First-principles data

MACE-MPA-0 (machine-learned potential) gives a neutral Ru vacancy in Nb2RuIr9 (P4/mmm) (48-atom cell, from the pure elements) a ΔE_f of 1.24 eV.
PBEsol predicts that the neutral point defect Al_{Fe} in TbFe4Al8 (I4/mmm, No. 139) (relative to the pure elements, supercell of 26 atoms) has a ΔE_f of 0.65 eV.
LDA predicts that the neutral point defect Sc_{Bi} in Sc4SnBiN2 (P-6m2, No. 187) (relative to the pure elements, supercell of 32 atoms) (remark: doubtful: it includes the strain energy of another functional's geometry) has a ΔE_f of 1.12 eV.
r²SCAN gives the neutral point defect V_{Al} (site 8 of 9) in Pt4Cu2Al9 (P3m1, No. 156) (relative to the pure elements, supercell of 45 atoms) a ΔE_f of 2.08 eV.
r²SCAN+rVV10 gives the neutral point defect V_{Se} (site 3 of 4) in SnPt3Se8 (C2/m, No. 12) (relative to the pure elements, supercell of 24 atoms) a ΔE_f of 2.27 eV.
r²SCAN+rVV10 gives the neutral point defect V_{Ir} (12-fold site) in CrIr2 (P-62m, No. 189) (27-atom supercell, Cr-rich conditions) a ΔE_f of 2.20 eV.
SOGGA predicts that the neutral point defect V_{P} in SrAuP (I-4m2, No. 119) (relative to the pure elements, supercell of 30 atoms) (remark: doubtful: it includes the strain energy of another functional's geometry) has a ΔE_f of 1.76 eV.
r²SCAN predicts that the neutral point defect Ni_{Co} in MoCoNi2Si5 (I-4m2, No. 119) (relative to the pure elements, supercell of 45 atoms) has a ΔE_f of 0.14 eV.
r²SCAN predicts that the neutral point defect V_{Sr} (site 2 of 2) in Sr2AuAl (R3m, No. 160) (relative to the pure elements, supercell of 52 atoms) has a ΔE_f of 2.00 eV.
r²SCAN+D3(BJ) gives the neutral point defect Se_{Sn} (site 2 of 3) in Sn3PtS4Se4 (P1, No. 1) (relative to the pure elements, supercell of 24 atoms) a ΔE_f of 2.25 eV.
PBEsol gives the neutral point defect Al_{Rh} in W2RhAl5 (P4/mmm, No. 123) (relative to the pure elements, supercell of 32 atoms) (remark: doubtful) a ΔE_f of -0.84 eV.
PET-OMat-S (machine-learned potential) predicts that a neutral Si-on-Co antisite in ThCr2Si2-type SrCo2Si2 (I4/mmm) (25-atom cell, from the pure elements) has a ΔE_f of 1.30 eV.
WC predicts that the neutral point defect V_{Ba} (14-fold site) in Ba6PdN (C2/m, No. 12) (relative to the pure elements, supercell of 32 atoms) (remark: doubtful: it includes the strain energy of another functional's geometry) has a ΔE_f of 1.69 eV.
WC gives a neutral Ru vacancy (site 3 of 4) in TaNbRu4Co2 (Pmm2) (32-atom cell, from the pure elements) (remark: doubtful: it includes the strain energy of another functional's geometry) a ΔE_f of 2.59 eV.
N12 predicts that the neutral point defect V_{P} (site 3 of 5) in In2Al3P5 (Cm, No. 8) (relative to the pure elements, supercell of 30 atoms) (remark: doubtful: it includes the strain energy of another functional's geometry) has a ΔE_f of 3.10 eV.
r²SCAN+rVV10 predicts that the neutral point defect Ni_{Si} in ScNi2Si (P63/mmc, No. 194) (relative to the pure elements, supercell of 32 atoms) has a ΔE_f of 2.45 eV.